{"compound": "FeCo2", "space_group": "I4/mmm", "method": "DFT (PBEsol)", "near-Fermi-level density of states (DOS, window half-width ≈ 0.2 eV) [states/eV per atom]": 0.796, "average band velocity magnitude at E_F [10⁵ m/s]": 3.743, "spin polarization near the Fermi level [%]": -51.51, "max. atomic spin moment m_s [μ_B]": 2.587}
{"compound": "niobium phosphide", "space_group": "#225", "method": "WC", "near-Fermi-level density of states (DOS, window half-width ≈ 0.2 eV) [states/eV per atom]": 0.755}
{"compound": "AlB2-type ScB2", "space_group": "P6/mmm", "system": "-0.5% uniaxial strain along [1-100]", "method": "DFT (PBEsol)", "near-Fermi-level density of states (DOS, window half-width ≈ 0.2 eV) [states/eV per atom]": 0.307, "average band velocity magnitude at E_F [10⁵ m/s]": 6.077, "E(ε) − E(0) [meV/atom]": 0.490, "uniaxial stress (+ tensile, − compressive) [GPa]": -2.549}
{"compound": "B11 ZrAg", "space_group": "#129", "method": "DFT (r2SCAN)", "near-Fermi-level density of states (DOS, window half-width ≈ 0.2 eV) [states/eV per atom]": 0.542, "average band velocity magnitude at E_F [10⁵ m/s]": 5.047}
{"compound": "ZrLiPb2", "space_group": "#129", "method": "vdW-DF-cx", "near-Fermi-level density of states (DOS, window half-width ≈ 0.2 eV) [states/eV per atom]": 0.566}
{"compound": "MoGeSi", "space_group": "I4mm", "system": "+1.5% biaxial strain in the (001) plane", "method": "DFT (r2SCAN)", "remark": "doubtful", "near-Fermi-level density of states (DOS, window half-width ≈ 0.2 eV) [states/eV per atom]": 0.080}
{"compound": "Zr3Se4Te2", "system": "ultrathin sheet", "method": "DFT-LDA", "near-Fermi-level density of states (DOS, window half-width ≈ 0.2 eV) [states/eV per atom]": 0.210}
{"compound": "rock-salt zirconium nitride", "system": "biaxially strained by +1% in the (001) plane", "method": "DFT-LDA", "near-Fermi-level density of states (DOS, window half-width ≈ 0.2 eV) [states/eV per atom]": 0.325, "average band velocity magnitude at E_F [10⁵ m/s]": 10.36, "E(ε) − E(0) [meV/atom]": 4.795, "mean biaxial stress (tension positive) [GPa]": 6.403}
{"compound": "alpha-Ti", "space_group": "P63/mmc", "method": "DFT (PBE)", "near-Fermi-level density of states (DOS, window half-width ≈ 0.2 eV) [states/eV per atom]": 1.083}
{"compound": "ScTaP2", "space_group": "#164", "system": "biaxially strained by +3% in the (0001) plane", "method": "DFT (PBEsol)", "near-Fermi-level density of states (DOS, window half-width ≈ 0.2 eV) [states/eV per atom]": 0.333, "E(ε) − E(0) [meV/atom]": 19.57, "mean biaxial stress (tension positive) [GPa]": 6.120}
{"compound": "ZrTiP2Cl2", "system": "sheet, +2% biaxial strain in its plane", "method": "DFT (PBEsol)", "near-Fermi-level density of states (DOS, window half-width ≈ 0.2 eV) [states/eV per atom]": 0.127, "E(ε) − E(0) [meV/atom]": 8.496, "average in-plane stress σ_2D (+ tensile, − compressive) [N/m]": 2.337}
{"compound": "CoNi4Al5", "space_group": "#123", "system": "+1% [100] uniaxial strain, lateral dimensions fixed", "method": "DFT (PBEsol)", "near-Fermi-level density of states (DOS, window half-width ≈ 0.2 eV) [states/eV per atom]": 0.477, "E(ε) − E(0) [meV/atom]": 0.881, "uniaxial stress (+ tensile, − compressive) [GPa]": 2.426}